| crystal | symmetry | case | theory | remark | result |
|---|---|---|---|---|---|
| H transfer from H$_2$O* to hfac* to form Hhfac* and OH* on the Rh(111) surface | - | Hhfac: hexafluoroacetylacetone (enol), hfac: hexafluoroacetylacetonate | optB88-vdW//rev-vdW-DF2 | the same calculation in rev-vdW-DF2 missed its lab check; the saddle is mainly another motion than the bond's breaking | activation barrier from the separately adsorbed reactants 0.17 eV |
| Ti$_2$N | P4$_2$/mnm | aluminum atom occupying a nitrogen lattice site (Al$_{N}$) | optB86b-vdW on r2SCAN geometries | not checked against measurements | solution energy (against bulk Al and N2) 7.74 eV |
| beta-Si$_3$N$_4$ | - | yttrium atom occupying a silicon lattice site (Y$_{Si}$), charge -1 | r2SCAN | such values missed their lab check; the frozen core may make Si's shifts 10 to 20% too large | initial-state Si 2p binding-energy shift from the perfect crystal (mean over 2 atoms 3.0 Å from the defect's centre, the lower in value of 2 sorts there) -0.87 eV; initial-state Si 2p binding-energy shift from the perfect crystal (one atom 3.0 Å from the defect's centre, the higher in value of 2 sorts there) -0.74 eV; initial-state Si 2p binding-energy shift from the perfect crystal (mean over 2 atoms 3.1 Å from the defect's centre) -0.77 eV; initial-state Si 2p binding-energy shift from the perfect crystal (one atom 3.2 Å from the defect's centre) -0.90 eV; initial-state Si 2p binding-energy shift from the perfect crystal (mean over 2 atoms 3.3 Å from the defect's centre) -0.79 eV |
| InGaZnO$_4$ in the amorphous phase | - | O atom (neighbours In at 2.08 Å (which has 5 O), In at 2.11 Å (5 O), In at 2.14 Å (6 O)), defect-free, quenched sample 4 | HSE06 ΔSCF on r2SCAN geometries | not checked against measurements; a learned potential made the glass | core-level O 1s binding-energy shift (relative to its element's mean in the defect-free film) -0.61 eV |
| glassy AlF$_3$ | - | ligand transfer F* + Si(CH3)4 → CH3* + SiF(CH3)3, which hands CH3 to a top Al atom (originally bonded to 5 F), 1.39 nm² cell | ωB97M-V//r2SCAN+rVV10 | r2SCAN+rVV10 missed its lab check on barriers; a lower path may exist; one site of one small amorphous model | activation barrier (from the adsorbed state) 1.92 eV; transition-state energy (relative to the separated reactants) 1.25 eV; reverse barrier (from the adsorbed products) 1.40 eV |
| gaseous LuBr2⁻ | - | singlet, anion of: lutetium dibromide | ωB97X-D3(BJ) | - | harmonic wavenumber (mode 1 of 4 in ascending order) 17 cm-1; harmonic wavenumber (mode 2 of 4 in ascending order) 18 cm-1; harmonic wavenumber (mode 3 of 4 in ascending order) 170 cm-1; harmonic wavenumber (mode 4 of 4 in ascending order) 216 cm-1 |
| the gas-phase reaction Ti(tBu)4 → TiH(tBu)3 + Me2C=CH2 | - | - | PBE0-D3(BJ) | - | magnitude of the transition state's imaginary frequency 105 cm-1; C-H distance in the transition state (breaking bond) 1.959 Å; Ti-C distance in the transition state (breaking bond) 2.940 Å; Ti-H distance in the transition state (forming bond) 1.680 Å |
| nonpolar o-phase (Pbcn) Hf$_{0.5}$Zr$_{0.5}$O$_2$ (101) film with 5 layers of metal ions and vacuum on both sides | - | indexed on a 4.9 × 5.7 × 5.2 Å cell, Hf and Zr in alternate planes, bare | r2SCAN+rVV10 | not checked against measurements; it may have no barrier to the lower form; only metastable; the k-mesh can miss a band edge | electron affinity (from the bulk band edge, face with the higher vacuum level) 1.79 eV; electron affinity (from the bulk band edge, face with the lower vacuum level) 1.42 eV |
| α-quartz SiO$_2$ | P3$_2$21 | vacancy–boron defect pair (V$_{O}$–B$_{Si}$), charge 0, spin 1/2, about C1 symmetry, nucleus: B with 3 O at 1.36 to 1.37 Å, part of the defect, 3.6 Å from the atom with the most spin | PBEsol on HSE06 geometries | - | isotropic ¹¹B hyperfine coupling a -0.61 MHz; axial ¹¹B hyperfine coupling b (A∥ = a + 2b) 0.89 MHz; quadrupole coupling eQVzz/h of ¹¹B 2.99 MHz; net spin on the atom (in its Voronoi cell) 0.024 electrons |
| hydroxylated α-Al$_2$O$_3$(0001) slab bearing 15.3 bridging OH per square nanometer of surface | - | band of the bend of OH bonded to two Al (the highest in wavenumber of 3 such; 6 modes per cell) at the reacting site before the step O-H* + Hf(MeCp)2Me(OMe) → O-Hf(MeCp)2(OMe)* + CH4, 1.4 nm² cell | r2SCAN+rVV10 | not checked against measurements | infrared intensity (per cell, field normal to the surface) 60 km/mol |
| dissociation of adsorbed NH$_3$ into adsorbed NH$_2$ and H on CH-precovered Ru(0001) (9.8 CH per nm²) | - | 1.02 nm² cell | r2SCAN+rVV10//rev-vdW-DF2 | not checked against measurements | reaction energy (each species adsorbed separately) -0.12 eV |
| SiH$_4$ adsorbate on the silicon-terminated (111) face of C54-structured TiSi$_2$ already covered by 8.8 additional silicon atoms per square nanometer | - | 1.36 nm² cell | RPBE//rev-vdW-DF2 | the same calculation in rev-vdW-DF2 missed its lab check on clean surfaces | adsorption energy (negative if bound) 0.13 eV |
| zinc-blende ZnS(110), with one H2S for each top Zn, a third of them split into SH and H | - | reaction S-H* + MoO2Cl2 → S-MoO2Cl* + HCl (first ligand exchange), 1.22 nm² cell | rev-vdW-DF2//r2SCAN+rVV10 | not checked against measurements; the reference surface relaxed to a lower form | adsorption energy before reaction (negative if bound) -0.72 eV; reaction energy (from the separated reactants to the separated products) -0.20 eV; reaction energy (from the separated reactants to the separated products, at the best site found) -0.29 eV; reaction energy (from the separated reactants to the adsorbed products, before desorption) -0.49 eV; desorption energy of the gaseous product 0.30 eV |
| a 5-atom Pd cluster on bare AlN(10-10) | - | unreacted with the surface | PBEsol | the same calculation in r2SCAN+rVV10 missed its lab check; a larger cell may hold a lower, longer shape | energy of the heaped or upright form less the flat-lying form -0.03 eV |
| Mo$_3$Si | Pm-3n | V_Mo–H complex, H next to 3 Mo and 1 Si | r2SCAN | rough, from a coarse k-mesh | relaxation volume -4.2 Å³ |
| Mo | Im-3m | unsupported (110) film with a thickness of 0.89 nm, made, 4 atomic layers, 300 K, current along [1-1-1] | r2SCAN | not checked against measurements | ballistic conductance per width 18.3 G₀/nm; ballistic conductance per cross-sectional area 1.59 ×10¹⁵ S/m²; ratio to the bulk's ballistic conductance per area 1.32; ratio to the bulk's conductivity (at the same constant relaxation time) 1.07 |
| Cl-covered Si(111) | - | reaction GeCl2(g) + Cl* → GeCl3* (insertion in a surface bond) at a surface Si atom, 1.15 nm² cell | transition-state theory on HSE06-D3(BJ)//r2SCAN+rVV10 with a CCSD(T) cluster correction | not checked against measurements | log10 of the rate constant of crossing the barrier in s⁻¹ (from the adsorbed state, 800 °C) 3.2; log10 of the rate constant of crossing the barrier in s⁻¹ (from the adsorbed state, 1000 °C) 4.5 |
| SiH2(NMe2)2 adsorbed on bare W(110) | - | coverage 0.88 per nm², intact | r2SCAN+rVV10 | this method missed its lab check | adsorption energy (negative if bound) -3.97 eV |
| a-InGaZnO (In:Ga:Zn = 2:3:1) | - | Ga atom (bonded to 5 O; 2.85 Å from the defect) at an O vacancy holding one H (charge -1; as H on metal; the missing O was bonded to 1 In and 2 Ga; nearest metals Ga at 1.8 Å, Ga at 1.8 Å, In at 2.1 Å, Ga at 3.6 Å and Ga at 3.6 Å) | HSE06 on r2SCAN geometries | such values missed their lab check; a learned potential made the glass; it may ionize in a larger cell; metals trap two of the electrons, and in HSE06 such forms are almost never as stable as charge +1 | quadrupole coupling C_Q of ⁷¹Ga 9.0 MHz |
| reaction SnHBr(g) + e⁻ → SnH⁺(g) + Br(g) + 2e⁻ | - | - | ωB97M-V//ωB97X-D3(BJ) | not checked against measurements | thermochemical threshold energy at 0 K 10.50 eV |
| a-InGaZnO (In:Ga:Zn = 4:1:1) | - | O atom (bonded to 2 In and 2 Ga at 1.91 to 2.39 Å), defect-free, quenched sample 1 | r2SCAN with semicore states | such values missed their lab check; a learned potential made the glass | quadrupole coupling C_Q of ¹⁷O 4.50 MHz |
| Ge | Fd-3m | extrinsic stacking fault on (111) | LDA on r2SCAN geometries | not checked against measurements | fault energy 66.2 mJ/m² |
| nonpolar o-phase (Pbcn) HfO$_2$ (111) film with 5 layers of metal ions and vacuum on both sides | - | indexed on a 4.9 × 5.7 × 5.2 Å cell, with 2 × (O replaced by NH) on each face per 48 Å² cell | r2SCAN on r2SCAN+rVV10 geometries | not checked against measurements; it may have no barrier to the lower form; sensitive to the arrangement of H; only metastable | magnitude of the difference between its faces' vacuum levels 0.34 eV |
| aqueous conversion of [VO2(H2PO4)(H2O)3] (distorted octahedral, singlet, ligand bound by 1 phosphoryl O, protonated at phosphoryl O ×2) to [VO2(H2PO4)(H2O)2] (trigonal bipyramidal, singlet, ligand bound by 1 phosphoryl O, protonated at phosphoryl O ×2) | - | balanced by liquid water; ligand, in any protonation state: phosphate | PBE0-D3(BJ)/SMD//B3LYP-D4 with no outer waters | not checked against measurements | standard Gibbs energy change at 25 °C -15.6 kJ/mol |
| an extra Cu atom in amorphous Ta3N5 | - | charge +2, Fermi level at mid-gap, mean over cells' lowest sites | r2SCAN+rVV10 on r2SCAN geometries | not checked against measurements; a learned potential made the glass | solution energy (against bulk Cu) -0.26 eV; solution energy (against a free Cu atom) -4.39 eV |
| monoclinic Hf$_{0.5}$Zr$_{0.5}$O$_2$ of space group P21/c doped with La (6.25% of cation sites) and Sc (6.25% of cation sites), compensated by vacancies on 3.12% of O sites | - | stress-free, one quasi-random Hf14Zr14La2Sc2O62 cell | LDA | - | mean static permittivity (at fixed strain) 19.0; lowest principal static permittivity (at fixed strain) 16.5; middle principal static permittivity (at fixed strain) 19.3; highest principal static permittivity (at fixed strain) 21.1 |
| tetragonal-phase (P4mm) PbTiO$_3$(001) with SrO-terminated SrRuO$_3$(001) top and bottom contacts shorted together | - | 17 cation planes thick, ending in TiO2, at -1% biaxial strain, cubic perovskite SrRuO3 strained to fit the film, abrupt single-domain model, at the interface that the polarization points toward | r2SCAN+rVV10 | not checked against measurements | distance from the film's outermost cations to the electrode's first plane 1.94 Å; buckling of the electrode's first plane 0.24 Å; Bader charge of the nearer half of the electrode 0.13 e/nm²; mean Bader charge of the film's outermost O -1.28 e; greatest height of the film's O beyond its outermost cations -0.17 Å |
| the gas-phase reaction MnCp(CO)2(N2) → MnCp(CO)2 + N2 | - | - | a collision-limit estimate on r2SCAN-D4//PBE0-D3(BJ) | not checked against measurements; a ground state's spin is unsure | log10 of an upper bound on the high-pressure rate constant in s⁻¹ (200 °C) 4.8; log10 of an upper bound on the high-pressure rate constant in s⁻¹ (300 °C) 7.2; log10 of an upper bound on the high-pressure rate constant in s⁻¹ (400 °C) 8.9 |
| Zr$_4$Al$_3$ | P6/mmm | 0.2 at.% excess Al | RPBE + transition-state theory with r2SCAN vibrations | the same calculation in r2SCAN missed its lab check on diffusion in compounds; leaves out a mechanism that could be faster; a lower path may exist | Arrhenius activation energy at 300 °C of the net-transport (not tracer) diffusivity of Zr (in the basal plane) 4.16 eV; log10 of the net-transport (not tracer) diffusivity of Zr in cm²/s at 100 °C (in the basal plane) -58.2; log10 of the net-transport (not tracer) diffusivity of Zr in cm²/s at 300 °C (in the basal plane) -38.6; log10 of the net-transport (not tracer) diffusivity of Zr in cm²/s at 400 °C (in the basal plane) -33.1 |
| orthorhombic perovskite PbZrO$_3$ | Pbam | silver atom occupying a lead lattice site (Ag$_{Pb}$), on the 4h site with 8 O neighbours at a mean 2.73 Å | r2SCAN with HSE06 band edges | such peaks were too low in GaN; this method missed its lab check on levels | emission peak if radiative (electron capture at charge +1) 1.78 eV |
| clean copper (111) surface | - | ordered monolayer of the carboxylic acid C7H5F9O2 (R-COOH → RCOO* + ½ H2, R = 1H,1H,2H,2H-perfluorohexyl) | rev-vdW-DF2 | not checked against measurements; a small difference, which magnifies errors | reaction energy per added molecule (on going from 2.60 to 3.04 per nm², negative if favourable) -1.7 eV; reaction energy per added molecule (on going from 3.04 to 3.64 per nm², negative if favourable) -1.0 eV |
| amorphous In-Zn-O with In:Zn = 1:3 | - | Zn atom (neighbours O at 1.92, 1.97 and 2.00 Å; nearest metal Zn at 2.49 Å; 2.06 Å from the defect) with the most spin in its sphere at an O vacancy (charge +1; the missing O was bonded to 1 In and 3 Zn; nearest metals Zn at 1.6 Å, In at 2.1 Å, Zn at 2.1 Å, Zn at 2.5 Å and Zn at 3.1 Å) | LAK on r2SCAN geometries | a learned potential made the glass; it may ionize in a larger cell; this form is never the stable one in HSE06 | net s spin on the atom (in its PAW sphere) 0.053 electrons; net p spin on the atom (in its PAW sphere) 0.053 electrons; net d spin on the atom (in its PAW sphere) 0.005 electrons |